Calculations on Cr$_{W}^{×}$ in WCr$_{2}$Si$_{6}$ (#21) (36-atom cell, from the pure elements) with r²SCAN (remark: doubtful: it includes the strain energy of another functional's geometry) yield a defect formation energy of -0.01 eV.